According to r2SCAN+rVV10, La8Sb5As (space group I-4) has a ΔHf of -1.36 eV atom⁻¹.
At the r2SCAN meta-GGA level, Ba2NbOS3 (space group Immm) shows an electric field gradient Vzz at Ba of -4.45 ×10²¹ V/m², a barium electric field gradient (EFG) asymmetry parameter of 0.84, a Ba quadrupolar coupling constant CQ (absolute value) of 25.4 MHz, a highest nuclear quadrupole resonance frequency of barium of 14.1 MHz, an electric field gradient Vzz at Nb of -7.19 ×10²¹ V/m² and a niobium electric field gradient (EFG) asymmetry parameter of 0.20.
According to r2SCAN meta-GGA, Yb6TeO12 (space group R-3) has a number of 5d electrons per ytterbium atom in filled states of 1.1, an ytterbium 5d band centre (filled states only, valence band top at zero) of -3.25 eV, a number of 4f electrons per ytterbium atom in filled states of 13.1, an ytterbium 4f band centre (filled states only, valence band top at zero) of -1.36 eV, a number of 5s electrons per tellurium atom in filled states of 0.7 and a tellurium 5s band centre (filled states only, valence band top at zero) of -10.03 eV.
According to r2SCAN shifted to the HSE06 gap, KRb3Sb2O5 (space group Cm) has a refractive index in the long-wavelength limit of 1.76, an ε_inf of 3.11, a n at 589 nm of 1.81, a long-wavelength refractive-index anisotropy of 0.069, a refractive-index anisotropy at 589 nm of 0.081 and a constringence of 20.
According to r2SCAN meta-GGA, W2InAgO8 (space group P2/c) has a number of 4d electrons per silver atom in filled states of 9.9, a silver 4d band centre (filled states only, valence band top at zero) of -1.07 eV, a number of 5s electrons per indium atom in filled states of 0.5, an indium 5s band centre (filled states only, valence band top at zero) of -6.29 eV, a number of 5p electrons per indium atom in filled states of 0.7 and an indium 5p band centre (filled states only, valence band top at zero) of -4.79 eV.
According to r2SCAN meta-GGA, Ni2Y5Sb (space group I4/mcm) has a mean atoms-in-molecules (AIM) basin volume for Y of 19.1 Å³, a mean atoms-in-molecules (AIM) basin volume for Ni of 28.2 Å³ and a mean atoms-in-molecules (AIM) basin volume for Sb of 42.1 Å³.
According to r2SCAN+U shifted to the HSE06 gap, ZnV2O4 (space group P1) has a computed absorption onset relative to the band gap of 0.15 eV, a threshold energy for direct absorption of 10 per micrometer of 3.01 eV, a direct-transition absorption coefficient α(589 nm) of 0.00 per μm and an ideal solar conversion efficiency of a 0.5 micron thick PV cell without phonon-assisted absorption of 8.9 %.
According to r2SCAN meta-GGA, Co6ScP4 (space group P-6m2) has an elastic stiffness constant C11 of 389 GPa, an elastic stiffness constant C12 of 125 GPa, an elastic stiffness constant C13 of 133 GPa, an elastic stiffness constant C33 of 384 GPa and an elastic stiffness constant C44 of 88.1 GPa.